Computed values

compound & space group & case & method & remark & result \\
\hline
tetragonal RuCuAl$_{3}$(1 1 0) surface & I4mm, No. 107 & 6.6 Å thick film & r2SCAN & - & surface energy 1.38 J/m2 \\
tetragonal La$_{3}$Cu$_{4}$P$_{4}$O$_{2}$ & I4/mmm, No. 139 & - & PBEsol & - & density of states within about 0.4 eV of the Fermi level 0.271 states/eV per atom \\
rhombohedral Mg$_{2}$Cd$_{3}$STe$_{4}$(11$\bar{2}$0) surface & R3m, No. 160 & 4.5 Å thick film & HSE06 & - & surface energy 0.21 J/m2 \\
monoclinic Ta$_{3}$WAs$_{4}$ & Cc, No. 9 & - & SevenNet-l3i5 (machine-learned potential) & doubtful: it relaxed to a cell whose proportions differ from the given one's by over 8% & volume 17.4 Å³/atom \\
fluorite-type PtSn$_{2}$ & - & substitutional vanadium on the Pt site, 1-in-8 replacement & r2SCAN & doubtful & substitution energy 1.64 eV \\
rhombohedral In$_{4}$AlAs$_{3}$Sb$_{2}$(11$\bar{2}$0) surface & R3m, No. 160 & 8.7 Å thick film & PBEsol & - & surface energy 0.44 J/m2 \\
Y3AgAl3Ge2 & P-62m & - & PET-OMat-S (machine-learned potential) & - & volume 20.5 Å³/atom \\
langasite-type Ba$_{3}$Ga$_{3}$Si$_{2}$NbO$_{14}$ & - & substitutional Sb on the Si site, 1-in-4 replacement & mBEEF & - & calculated widest gap near the Fermi level 2.689 eV; calculated gap between filled and empty levels 0.678 eV \\